DFT results

r2SCAN+rVV10 run on Pd3Bi2S2 (I213) finished: shear modulus = 17 GPa, Young's modulus = 47 GPa
r²SCAN run on CaY5In3 (P63/mcm, No. 193) finished: shear modulus = 33 GPa, Young's modulus = 83 GPa
r²SCAN run on LiIr2Zn4 (I4/mmm, No. 139) finished: shear modulus = 52 GPa, Young's modulus = 139 GPa
r2SCAN+D4 run on TaNbS4 (Pmmn) finished: shear modulus = 31 GPa, Young's modulus = 76 GPa
r²SCAN run on Y3BiRu4O14 (R-3m) finished: shear modulus = 92 GPa, Young's modulus = 239 GPa
r²SCAN run on MnPdGe (P-62m, No. 189) finished: shear modulus = 36 GPa, Young's modulus = 99 GPa
r²SCAN run on spinel Co3Se4 finished: shear modulus = 50 GPa, Young's modulus = 125 GPa
r2SCAN+U run on FeCr(PO4)2 (P21/m, No. 11) finished: shear modulus = 61 GPa, Young's modulus = 145 GPa
r2SCAN+rVV10 run on Cs2NiFe(CN)6 (Fm-3m, No. 225) finished: shear modulus = 20 GPa, Young's modulus = 56 GPa
r2SCAN+D4 run on PrO(NO3) (Pcca, No. 54) finished: shear modulus = 35 GPa, Young's modulus = 87 GPa
r²SCAN run on Nd2Sn2O7 (Fd-3m) finished: shear modulus = 95 GPa, Young's modulus = 242 GPa
r2SCAN+rVV10 run on Ca3SnSe4 (Pmmm, No. 47) finished: shear modulus = 34 GPa, Young's modulus = 83 GPa
r²SCAN run on LaMg5Pd2 (Immm, No. 71) finished: shear modulus = 21 GPa, Young's modulus = 56 GPa
r²SCAN run on chalcopyrite ZnGeSb2 (I-42d, No. 122) finished: shear modulus = 32 GPa, Young's modulus = 80 GPa
LDA run on BaAuSn3 (I4mm) finished: shear modulus = 24 GPa, Young's modulus = 63 GPa
r2SCAN+U run on Fe8O9 (P-1, No. 2) finished: shear modulus = 68 GPa, Young's modulus = 178 GPa
r²SCAN run on Mg5Ta3N8 (R-3m) finished: shear modulus = 157 GPa, Young's modulus = 377 GPa
r2SCAN+rVV10 run on Ca16Mg7ReBi16 (P1, No. 1) finished: shear modulus = 21 GPa, Young's modulus = 51 GPa
r²SCAN run on Hf2MoC3 (P-3m1) finished: shear modulus = 207 GPa, Young's modulus = 498 GPa
r²SCAN run on MgCdO2 (R-3m) finished: shear modulus = 77 GPa, Young's modulus = 198 GPa
r2SCAN+rVV10 run on Mg2Zn11 (Pm-3) finished: shear modulus = 49 GPa, Young's modulus = 125 GPa
r²SCAN run on AgCuAl2Te4 (I-4, No. 82) finished: shear modulus = 22 GPa, Young's modulus = 57 GPa
r²SCAN run on VFe6Ge (R-3m, No. 166) finished: shear modulus = 75 GPa, Young's modulus = 194 GPa
r2SCAN+U run on Cu5FeO8 (F-43m, No. 216) finished: shear modulus = 63 GPa, Young's modulus = 171 GPa